Simulation summary

Within HISS + transition-state theory with r2SCAN prefactors, interstitial hydrogen in amorphous indium tungsten oxide (In:W = 5:1) (165-atom sample no. 4) (remark: a learned potential made the glass; the activation energy is too high, to judge by measurements on In-Ga-Zn oxides) is found to have a log10 of the defect's diffusivity in cm²/s (charge +1, at 100 °C) of -21.5, a log10 of the defect's diffusivity in cm²/s (charge +1, at 200 °C) of -17.2, a log10 of the defect's diffusivity in cm²/s (charge +1, at 300 °C) of -14.4 and a log10 of the defect's diffusivity in cm²/s (charge +1, at 400 °C) of -12.5. Within HISS + transition-state theory with r2SCAN prefactors, H interstitial in amorphous In-Sn-Zn-O (In:Sn:Zn = 3:1:2) (145-atom sample no. 2) (remark: a learned potential made the glass; the activation energy is too high, to judge by measurements on In-Ga-Zn oxides) is found to have a log10 of the defect's diffusivity in cm²/s (charge +1, at 100 °C) of -16.0, a log10 of the defect's diffusivity in cm²/s (charge +1, at 200 °C) of -13.1, a log10 of the defect's diffusivity in cm²/s (charge +1, at 300 °C) of -11.2 and a log10 of the defect's diffusivity in cm²/s (charge +1, at 400 °C) of -9.9. Within DD-PBE0 + transition-state theory with r2SCAN prefactors, oxygen vacancy in amorphous In<sub>2</sub>O<sub>3</sub> (mean over samples) (remark: a learned potential made the glass; not checked against measurements; some of HISS's saddles weren't converged) is found to have a log10 of the defect's diffusivity in cm²/s (at 100 °C, Fermi level at the conduction band minimum, with trapping at charge 0) of -17.4 and a log10 of the defect's diffusivity in cm²/s (at 200 °C, Fermi level at the conduction band minimum, with trapping at charge 0) of -13.9. H interstitial in amorphous In-Ga-Zn-O (In:Ga:Zn = 2:1:3) (162-atom sample no. 6) was studied in HISS + transition-state theory with r2SCAN prefactors (remark: a learned potential made the glass; the activation energy is too high, to judge by measurements), where its log10 of the defect's diffusivity in cm²/s (charge +1, at 100 °C) equals -20.8. H interstitial in amorphous In-Ga-Zn-O (In:Ga:Zn = 3:1:1) (168-atom sample no. 8) was studied in HISS + transition-state theory with r2SCAN prefactors (remark: a learned potential made the glass; the activation energy is too high, to judge by measurements), where its log10 of the defect's diffusivity in cm²/s (charge +1, at 100 °C) equals -20.4, its log10 of the defect's diffusivity in cm²/s (charge +1, at 200 °C) equals -16.3, its log10 of the defect's diffusivity in cm²/s (charge +1, at 300 °C) equals -13.5 and its log10 of the defect's diffusivity in cm²/s (charge +1, at 400 °C) equals -11.6. interstitial hydrogen in amorphous indium germanium oxide (In:Ge = 5:1) (155-atom sample no. 4) was studied in HSE06 (relaxed in HSE06) + transition-state theory with r2SCAN prefactors (remark: a learned potential made the glass; the activation energy is too high, to judge by measurements on In-Ga-Zn oxides), where its log10 of the defect's diffusivity in cm²/s (charge +1, at 100 °C) equals -17.4, its log10 of the defect's diffusivity in cm²/s (charge +1, at 200 °C) equals -14.1, its log10 of the defect's diffusivity in cm²/s (charge +1, at 300 °C) equals -12.0 and its log10 of the defect's diffusivity in cm²/s (charge +1, at 400 °C) equals -10.5. interstitial H in amorphous In-Si oxide (In:Si = 5:1) (155-atom sample no. 1) was studied in HSE06 (relaxed in HSE06) + transition-state theory with r2SCAN prefactors (remark: a learned potential made the glass; the activation energy is too high, to judge by measurements on In-Ga-Zn oxides), where its log10 of the defect's diffusivity in cm²/s (charge +1, at 100 °C) equals -17.2, its log10 of the defect's diffusivity in cm²/s (charge +1, at 200 °C) equals -14.0, its log10 of the defect's diffusivity in cm²/s (charge +1, at 300 °C) equals -11.9 and its log10 of the defect's diffusivity in cm²/s (charge +1, at 400 °C) equals -10.5. an O vacancy in amorphous InGaZnO4 of low density (5.24 g/cm³) (168-atom sample no. 3) was studied in HSE06 (relaxed in HSE06) + transition-state theory with r2SCAN prefactors (remark: a learned potential made the glass; not checked against measurements; corrected for the glass's own relaxation), where its log10 of the defect's diffusivity in cm²/s (charge +2, at 100 °C) equals -21.9, its log10 of the defect's diffusivity in cm²/s (charge +2, at 200 °C) equals -17.3, its log10 of the defect's diffusivity in cm²/s (charge +2, at 300 °C) equals -14.3 and its log10 of the defect's diffusivity in cm²/s (charge +2, at 400 °C) equals -12.2.